SrCaPd [Pnma], (001)-oriented surface by r2SCAN -> surface energy per unit area 0.55 J m⁻²
Zr3InC [Pm-3m] by r2SCAN -> enthalpy of formation -0.65 eV/atom
RhCu3H [Imma], (011)-oriented surface by r2SCAN -> Ead (intact CH4, r2SCAN) -0.14 eV
B2AsP [R3m] by r2SCAN+rVV10 -> enthalpy of formation -0.28 eV/atom
ScNi3Cu2 [Cmmm], (100)-oriented surface, no spin by r2SCAN -> work function φ 4.39 eV
WO3 [R3] by HSE06 -> calculated electronic band gap 4.43 eV; vs measured: WO3 (P21/c): band gap = 2.8 eV (approximate)
VMn3Co4 [Im-3m], (110)-oriented surface by r2SCAN -> surface energy per unit area 2.56 J m⁻²
YHfRe4 [P63mc], (11-22)-oriented surface by r2SCAN -> surface energy per unit area 2.77 J m⁻²
Si7C6 [P2221] by r2SCAN -> average volume per atom 11.2 Å3/atom
TeSe2 [C2] by G0W0 with spin-orbit coupling -> calculated electronic band gap 1.09 eV
Si4O5(PO4)2 [P1] by r2SCAN -> magnetization M 0.00 Bohr magnetons per atom
Hf3MoTe3O2F16 [C2] by DD-r2SCANH with spin-orbit coupling -> DD-r²SCANH direct–fundamental gap difference Eg,dir − Eg 0.00 eV
LiLaCuAl [F-43m], (110)-oriented surface by r2SCAN -> surface energy per unit area 0.89 J m⁻²
Sr39CaLaCu15O64 [P1] by r2SCAN+U -> average volume per atom 14.3 Å3/atom
Dy4O5S [P-3m1] by r2SCAN -> mass density 8.53 g/cm³, E_hull (compound itself excluded from the hull) 30 meV atom⁻¹
CuAl5O9 [P-3] by HSE06 -> enthalpy of formation -2.66 eV/atom
Na2Ba3Sr3Ca2B6N12 [R-3m] by HSE06 -> enthalpy of formation -1.06 eV/atom
WTeS [Pnnm] by r2SCAN+rVV10 -> magnetization M 0.00 Bohr magnetons per atom
LiNb12C9S6 [P-31m] by r2SCAN -> incompressibility 105 GPa
CoScO3 [Pnma], (010)-oriented surface, no spin by r2SCAN (remark: may be polar) -> surface energy per unit area 2.26 J m⁻²
Ti3W4C7 [R3] by r2SCAN -> mass density 11.19 g/cm³, E_hull (compound itself excluded from the hull) 153 meV atom⁻¹, E_coh per atom 7.48 eV/atom, total density of states (TDOS) at EF 0.36 per eV per atom
HgMo2O7 [Cmc21] by r2SCAN+D4 -> incompressibility 55 GPa
MgMn4Ta4Nb4O24 [P1] by HSE06 -> enthalpy of formation -2.64 eV/atom
K8Zn4Ge4O15(O2) [P21] by r2SCAN -> mass density 3.78 g/cm³, E_hull (compound itself excluded from the hull) 33 meV atom⁻¹, E_coh per atom 4.11 eV/atom